Computed values

With r²SCAN, we obtain for Ti3NbC3 (Cmcm) a formation energy of -0.89 eV/atom.
With SevenNet-l3i5 (machine-learned potential), we obtain for O2 Sc2 Se1 (P-3m1, #164) a C44 of 54.36 GPa, an isotropic Poisson ratio (VRH) of 0.300, a longitudinal acoustic velocity (polycrystalline average) of 6.161 km/s, a vt (polycrystal) of 3.296 km/s and an elastic-constant Debye temperature TD of 446.4 K.
With DFT-LDA, we obtain for Sc1 Se2 Tl1 (R-3m, #166) a cell volume per atom of 24.0 A^3/atom.
Calculations on Al12 Nb1 Ti1 W2 (Pmmm, #47) with GGA-PBEsol yield an elastic-constant Debye temperature TD of 553.7 K.